First-principles data

| Crystal | Symmetry | Case | Method | Remark | Result |
|---|---|---|---|---|---|
| BiI3 | P-31m, no. 162 | copper in an interstitial position | r2SCAN+rVV10 with HSE06 band edges | - | number of unpaired electrons (q = +2) 1; number of unpaired electrons (q = +1) 0.00; number of unpaired electrons (q = 0) 1; number of unpaired electrons (q = -1) 0.00 |
| bixbyite In2O3 | - | carbon replacing oxygen neighboring magnesium replacing indium | hybrid DFT (HSE06) | C_O–Mg_In(+3) has rearranged away from the named sites | μ_spin(q = +3) 0 Bohr magnetons |
| CrTaS4 | P2/m, no. 10 | - | r2SCAN+rVV10 | - | density of states at the Fermi level with spin-orbit coupling 0.04 per eV per atom; cohesive energy including spin-orbit coupling 5.05 eV atom⁻¹ |
| CaRh2P2 | I4/mmm | (101) surface, ending in P over Rh | DFT (r2SCAN) | - | scalar surface stress ½ Tr f (positive if tensile) -0.3 N/m |
| C7H10N2 | P2_1/c, no. 14 | carbon vacancy defect, 4e site (0.24, 0.66, 0.52), in equilibrium with the decomposition products of the host | r2SCAN+rVV10 with HSE06 band edges | further charges may be stable; From another starting structure this defect rearranged the whole cell, so a lower form exists, its energies are upper limits, and its levels may be wrong | formation energy E_f of the defect with charge +1 for a Fermi level at the top of the valence band 0.35 eV; formation energy E_f of the defect with charge 0 for a Fermi level at the top of the valence band 0.70 eV |
| Cr3PdN | P-4m2 | dilute Cu solute | DFT (r2SCAN) | it replaces Pd | solution energy referenced to the solute chemical potential at saturation 0.51 eV; volume change -1.5 Å³ per solute atom |
| Ba2ZrTiO6 | Fm-3m | Al on Zr's site | hybrid DFT (HSE06) | - | (+/−) charge transition level above the VBM 1.16 eV; (+/−) charge transition level below the CBM 2.70 eV |
| La3AgSiSe7 | P6_3, no. 173 | selenium vacancy defect, 6c position, (x, y, z) = (0.11, 0.59, 0.72), growth chemical potentials minimizing the defect's E_form | r2SCAN with HSE06 band edges | further charges may be stable | formation energy E_f of the defect with charge +2 for a Fermi level at the top of the valence band -0.61 eV; formation energy E_f of the defect with charge +1 for a Fermi level at the top of the valence band 0.76 eV; formation energy E_f of the defect with charge 0 for a Fermi level at the top of the valence band 1.60 eV |
| ZrO2 | - | In_i migration, monoclinic, q = +1 | DFT (r2SCAN) | this method missed its lab check | migration barrier in the (1 0 0) plane 2.11 eV |
| hexagonal-diamond Ge | P63/mmc | B on Ge's site, in the growth that favours it most | r2SCAN with HSE06 band edges | - | formation energy for E_F in the middle of the band gap 0.69 eV |
| rutile GeO2 | P4_2/mnm, no. 136 | nitrogen replacing oxygen | r2SCAN with HSE06 band edges | - | (+/0) charge transition level above the VBM 0.16 eV; donor ionization energy (+/0) 3.58 eV; acceptor ionization energy (0/−) 2.41 eV; (0/−) charge transition level below the CBM 1.33 eV |
| ZnNi2O3(O2) | C2/m | - | r2SCAN+U | - | magnetic moment per atom 0.0 μB per atom |
| CsPbAsO4 | P2_1/m, no. 11 | thallium replacing lead | r2SCAN with HSE06 band edges | - | (+/−) charge transition level above the VBM 1.70 eV; (+/−) charge transition level below the CBM 3.03 eV |
| YTa3O9 | P2_1/m, no. 11 | oxygen vacancy defect, crystallographic site 2e, x/a = 0.1, y/b = 0.25, z/c = 0.98 | r2SCAN with HSE06 band edges | further charges may be stable; By its imaginary polar vibration the perfect crystal would distort at 0 K, and these numbers are for the undistorted form | (2+/+) charge transition level above the VBM 4.74 eV; (2+/+) charge transition level below the CBM 0.15 eV |
| CuCd2GaSe4 | I-42m, no. 121 | (101) face, terminated by a half layer of Cu, with Se beneath, from the bulk band edges | r2SCAN+rVV10 | - | ionization energy 5.3 eV |
| TiO2 | I4_1/amd, no. 141 | Cu_i migration, anatase, q = +2, unpaired electrons: 1 | DFT (r2SCAN) | - | 3D migration energy barrier E_m 0.91 eV |
| bromellite (BeO) | - | (10-10) face, BeO-terminated, with BeO beneath | DFT (r2SCAN) | - | out-of-plane displacement of outer beryllium atoms (positive away from the slab centre) -0.26 Å; out-of-plane displacement of outer oxygen atoms (positive away from the slab centre) -0.04 Å |
| zinc-blende Si0.5Ge0.5 | - | boron replacing silicon neighboring fluorine in an interstitial position, alloy in an ordered configuration | hybrid DFT (HSE06) | B_Si–F_i(0) can rearrange into a lower defect; B_Si–F_i can rearrange into a lower defect; B_Si(-1) can rearrange into a lower defect; F_i(+1) can rearrange into a lower defect; F_i can rearrange into a lower defect | binding energy E_b (isolated defects minus complex) for E_F at the VBM 0.51 eV |
| Heusler Rh2MnGe | Fm-3m, no. 225 | (100) face, terminated by a half layer of MnGe, with 2 Rh beneath | DFT (r2SCAN) | - | sphere-integrated magnetisation of the outermost manganese atoms 4.23 Bohr magnetons; sphere-integrated magnetisation of the outermost rhodium atoms 0.28 Bohr magnetons |
| Ti(SeO3)2 | P2_1/c, no. 14 | vanadium replacing titanium | r2SCAN with HSE06 band edges | - | 300 K emission peak width (FWHM) for capture of a CBM electron by the +1 charge state 0.62 eV |
| SrNi2P2 | I4/mmm | (101) surface, ending in P over Ni | DFT (r2SCAN) | - | out-of-plane displacement of outer phosphorus atoms (positive away from the slab centre) 0.00 Å |
| TiGe2O6 | C2/c | (110) surface, ending in O over O and Ti, from the bulk band edges | hybrid DFT (HSE06) | - | electron affinity (EA) 3.7 eV |
| orthorhombic GeS | - | (101) face, terminated by a half layer of Ge, with Ge and S beneath | r2SCAN+rVV10 | - | out-of-plane displacement of outer germanium atoms (positive away from the slab centre) -0.68 Å |
| Ba3Sc2O5S | P4/mmm, no. 123 | (112) face, Sc-terminated, with Ba beneath | DFT (r2SCAN) | - | surface energy 1.2 J/m^2 |